Na3PaF8 (I4/mmm), neutral He interstitial, 24-atom cell, from the pure elements; LDA (remark: doubtful: it includes the strain energy of another functional's geometry); formation energy 0.10 eV
β-Li₃PO₄, neutral P monovacancy, 32-atom supercell, elemental reference states; LDA (remark: doubtful: it includes the strain energy of another functional's geometry); formation energy 16.70 eV
ScCd3 (P63/mmc), neutral Sc vacancy, 24-atom cell, Cd-rich; PBE (remark: doubtful: it includes the strain energy of another functional's geometry); formation energy 0.37 eV
Ga₄PAs₃ (No. 160), neutral Ga interstitial, 32-atom supercell, elemental reference states; r2SCAN (remark: doubtful: it includes the strain energy of another functional's geometry); formation energy 3.60 eV
WMoTe4 (P-6m2), neutral Li interstitial, 24-atom cell, from the pure elements; rev-vdW-DF2; formation energy -0.03 eV
Ti₄TeS₃ (No. 187), neutral C at an interstitial site, 32-atom supercell, elemental reference states; PET-OMat-S (machine-learned potential); formation energy 2.22 eV
KLiAgI₃ (No. 25), neutral K antisite on the Ag site, 24-atom supercell, elemental reference states; PBEsol; formation energy -1.92 eV
InAl₂Sb₃ (No. 119), neutral In monovacancy, 30-atom supercell, elemental reference states; PBEsol; formation energy 2.29 eV
WMoS4 (R3m), neutral Mo vacancy, 24-atom cell, from the pure elements; PBE+D3(BJ); formation energy 6.92 eV
Ga5AlN6 (Cm), neutral N vacancy (site 2 of 6), 36-atom cell, from the pure elements; PBE+D4 (remark: doubtful: it includes the strain energy of another functional's geometry); formation energy 4.18 eV
SnGeO₄ (No. 65), neutral O monovacancy (next to 2 Ge and 1 Sn), 24-atom supercell, elemental reference states; MACE-MPA-0 (machine-learned potential); formation energy 3.69 eV
A15 Mo₃Os, neutral Mo monovacancy, 32-atom host supercell, Os-rich regime; r2SCAN+D3(BJ)-ATM; formation energy 2.62 eV